DFT results

According to PBE+D3(BJ), neutral aluminum on the gallium site (site 1 of 2) in trigonal InGaAlP₃ in P3m1, No. 156 (36-atom cell, from the pure elements) (remark: doubtful: it includes the strain energy of another functional's geometry) has a formation enthalpy of -0.39 eV. According to PBE+rVV10L, a neutral Os vacancy in OsPt4 in R-3m (35-atom cell, Pt-rich) (remark: doubtful: it includes the strain energy of another functional's geometry) has a formation enthalpy of 1.29 eV. At the SevenNet-l3i5 (machine-learned potential) level, the neutral oxygen self-interstitial in monoclinic SiO₂ in C2, No. 5 (24-atom cell, O-rich) shows a formation enthalpy of 1.80 eV. According to PBEsol+D3, a neutral missing oxygen atom (site 2 of 2) in rhombohedral AlGaO₃ in R32, No. 155 (40-atom cell, from the pure elements) (remark: doubtful: it includes the strain energy of another functional's geometry) has a formation enthalpy of 5.15 eV. At the MACE-MPA-0 (machine-learned potential) level, neutral zirconium on the hafnium site in tetragonal HfZrO₄ in P4̄m2, No. 115 (24-atom cell, from the pure elements) shows a formation enthalpy of 0.59 eV. According to SevenNet-0+D3(BJ) (machine-learned potential), a neutral Al vacancy (site 4 of 4) in InGaAl4P4As2 in C2 (48-atom cell, from the pure elements) has a formation enthalpy of 2.64 eV. At the LDA level, the neutral germanium self-interstitial in rhombohedral Mg₂GeSiO₆ in R3, No. 146 (40-atom cell, from the pure elements) (remark: doubtful: it includes the strain energy of another functional's geometry) shows a formation enthalpy of 6.76 eV. At the r2SCAN level, a neutral missing palladium atom in tetragonal PdAu₃ in I4/mmm, No. 139 (32-atom cell, Au-rich) (remark: doubtful: it includes the strain energy of another functional's geometry) shows a formation enthalpy of 0.29 eV. At the MACE-MPA-0+D3(BJ) (machine-learned potential) level, a neutral S interstitial in WSSe in P-6m2 (24-atom cell, from the pure elements) shows a formation enthalpy of 1.23 eV. At the r2SCAN level, a neutral missing barium atom (site 2 of 2) in tetragonal Ba₂SrTi₃O₉ in P4mm, No. 99 (30-atom cell, from the pure elements) (remark: doubtful: it includes the strain energy of another functional's geometry) shows a formation enthalpy of 9.55 eV. At the PBE level, a neutral missing antimony atom (site 1 of 6) in trigonal InGa₄AlSb₆ in P3m1, No. 156 (36-atom cell, from the pure elements) (remark: doubtful) shows a formation enthalpy of 2.60 eV. At the PBEsol level, neutral tin on the silicon site (site 6 of 6) in monoclinic Sn₂Si₃ in Cm, No. 8 (30-atom cell, Si-rich) shows a formation enthalpy of -0.66 eV. According to PET-OMat-S (machine-learned potential), the neutral germanium self-interstitial in trigonal GeBi₄Te₇ in P3̄m1, No. 164 (36-atom cell, from the pure elements) (remark: doubtful: it includes the strain energy of another functional's geometry) has a formation enthalpy of 1.39 eV. According to optB88-vdW, a neutral missing tellurium atom (next to 6 Pb) in triclinic Pb₅CdTe₆ in P1̄, No. 2 (24-atom cell, from the pure elements) (remark: doubtful: it includes the strain energy of another functional's geometry) has a formation enthalpy of 2.21 eV. At the PET-MAD-S 1.6 (machine-learned potential) level, a neutral missing tungsten atom in trigonal WMoSTe₃ in P3m1, No. 156 (24-atom cell, from the pure elements) (remark: doubtful: it includes the strain energy of another functional's geometry) shows a formation enthalpy of 2.69 eV. At the rev-vdW-DF2 level, neutral sulfur on the molybdenum site in hexagonal ZrMoS₄ in P6̄m2, No. 187 (24-atom cell, from the pure elements) shows a formation enthalpy of 4.63 eV. According to PBEsol, a neutral missing oxygen atom (next to 1 Al) in hexagonal In₂GaAlO₆ in P6̄m2, No. 187 (30-atom cell, from the pure elements) has a formation enthalpy of 4.71 eV. According to PBE+D3(BJ), a neutral H interstitial in HfTe2 in P-3m1 (27-atom cell, Hf-rich) has a formation enthalpy of 0.39 eV. At the PET-OMat-S (machine-learned potential) level, the neutral nitrogen self-interstitial in rhombohedral Sc₂In₂AlN₅ in R3m, No. 160 (40-atom cell, from the pure elements) shows a formation enthalpy of 3.07 eV. According to LDA, a neutral missing silicon atom (site 2 of 2) in trigonal Ge₂Si in P3m1, No. 156 (24-atom cell, Ge-rich) (remark: doubtful: it includes the strain energy of another functional's geometry) has a formation enthalpy of 2.63 eV. According to PET-MAD-S 1.6 (machine-learned potential), a neutral S vacancy in zinc-blende ZnS in F-43m (32-atom cell, Zn-rich) has a formation enthalpy of 1.94 eV. At the r2SCAN level, neutral bismuth on the silicon site in cubic Ca₆BiSiN₂ in Fm3̄m, No. 225 (40-atom cell, from the pure elements) shows a formation enthalpy of -2.51 eV. According to PET-OMAD-S (machine-learned potential), a neutral monovacancy (site 1 of 2) in monoclinic Ag in C2/m, No. 12 (27-atom cell, from the pure elements) has a formation enthalpy of 0.99 eV. According to PBEsol, a neutral missing lanthanum atom in tetragonal LaSbTe in P4/nmm, No. 129 (24-atom cell, from the pure elements) has a formation enthalpy of 6.05 eV. According to PBE, a neutral missing oxygen atom in tetragonal Y₂BiO₂ in I4/mmm, No. 139 (25-atom cell, from the pure elements) has a formation enthalpy of 6.04 eV. According to PBE, a neutral missing copper atom (site 3 of 4) in monoclinic InCu₇O₄ in C2/m, No. 12 (24-atom cell, from the pure elements) has a formation enthalpy of 0.33 eV. At the r2SCAN level, a neutral Ge vacancy in Ni2ZnGe in Fm-3m (32-atom cell, from the pure elements) shows a formation enthalpy of 1.42 eV. At the PBEsol level, a neutral boron interstitial defect in tetragonal RuCuAl₄ in P4/mmm, No. 123 (24-atom cell, from the pure elements) shows a formation enthalpy of 0.18 eV. At the PBEsol level, a neutral missing gallium atom in tetragonal FeGa₂Te₄ in P4̄2m, No. 111 (28-atom cell, from the pure elements) (remark: not the ground state) shows a formation enthalpy of 1.40 eV. According to PBE, neutral barium on the strontium site (site 2 of 2) in orthorhombic Ba₂Sr₂MoRuO₈ in Amm2, No. 38 (28-atom cell, from the pure elements) has a formation enthalpy of 0.17 eV. According to rev-vdW-DF2, a neutral missing tellurium atom (site 3 of 4) in orthorhombic WTe₂ in Pmn2₁, No. 31 (24-atom cell, Te-rich) (remark: doubtful: it includes the strain energy of another functional's geometry) has a formation enthalpy of 2.63 eV. According to SevenNet-0 (machine-learned potential), neutral copper on the silver site in orthorhombic AgCuAs₂S₂ in Pmn2₁, No. 31 (24-atom cell, from the pure elements) has a formation enthalpy of -0.27 eV.